DFT results

Task: estimate the DFT (PBEsol) result for BaPbSn2Se6 [P4/mmm].
Answer: electronic density of states near the Fermi level (within about 0.2 eV) 0.413 states/eV per atom

Task: estimate the DFT (r2SCAN) result for ε-W2C.
Answer: electronic density of states near the Fermi level (within about 0.2 eV) 0.550 states/eV per atom

Q: What does DFT (r2SCAN) give for PtCoNiSi6 [Imm2, #44]?
A: The electronic density of states near the Fermi level (within about 0.2 eV) is 0.151 states/eV per atom.

Task: estimate the DFT (PBEsol) result for half-Heusler ErNiSb [F-43m, #216] (-2.25% biaxial strain in the (001) plane) (remark: doubtful).
Answer: electronic density of states near the Fermi level (within about 0.2 eV) 1.533 states/eV per atom and DOS spin polarization near E_F -82.97 %

Task: estimate the WC result for Pt3Zn3Bi2 [Pmm2, #25].
Answer: electronic density of states near the Fermi level (within about 0.2 eV) 0.397 states/eV per atom

Q: What does DFT (r2SCAN) give for TiTa2NbC4 [R3m, #160]?
A: The electronic density of states near the Fermi level (within about 0.2 eV) is 0.294 states/eV per atom.

Q: What does DFT-LDA give for C15 HfV2 [Fd-3m, #227]?
A: The electronic density of states near the Fermi level (within about 0.2 eV) is 2.060 states/eV per atom.

Task: estimate the DFT (r2SCAN) result for Sn3Zn3As4 [P-42m, #111] (remark: doubtful).
Answer: electronic density of states near the Fermi level (within about 0.2 eV) 0.224 states/eV per atom

Q: What does DFT-LDA give for TiSnSe4 [P-3m1, #164] (+1.5% biaxial strain in the (0001) plane)?
A: The electronic density of states near the Fermi level (within about 0.2 eV) is 0.234 states/eV per atom, the strain-induced change in total energy is 4.236 meV per atom and the mean in-plane normal stress in the tension-positive convention is 1.937 GPa.

Q: What does DFT (r2SCAN) give for TiW2N3 [I4/mmm, #139] (on the lattice of ZrW2N3)?
A: The electronic density of states near the Fermi level (within about 0.2 eV) is 0.535 states/eV per atom.

Task: estimate the DFT (PBE) result for In2Al2PSb3 [R3m, #160] (on the lattice of In2Al2AsSb3).
Answer: electronic density of states near the Fermi level (within about 0.2 eV) 0.060 states/eV per atom

Task: estimate the optB88-vdW result for MoReS4 [P-6m2, #187].
Answer: electronic density of states near the Fermi level (within about 0.2 eV) 0.652 states/eV per atom

Task: estimate the DFT (r2SCAN) result for Al [I4_1/amd, #141].
Answer: electronic density of states near the Fermi level (within about 0.2 eV) 0.462 states/eV per atom and average v_F 14.62 10⁵ m/s

Task: estimate the DFT-LDA result for a nanosheet of Hf2Te2P.
Answer: electronic density of states near the Fermi level (within about 0.2 eV) 0.336 states/eV per atom

Task: estimate the DFT (PBE) result for LaAsP2 [C2/m] (+3% biaxial strain in the (010) plane, other dimensions held).
Answer: electronic density of states near the Fermi level (within about 0.2 eV) 0.473 states/eV per atom, strain-induced change in total energy 19.40 meV per atom and mean in-plane normal stress in the tension-positive convention 4.306 GPa

Task: estimate the LAK result for Rh.
Answer: electronic density of states near the Fermi level (within about 0.2 eV) 1.370 states/eV per atom and average v_F 5.875 10⁵ m/s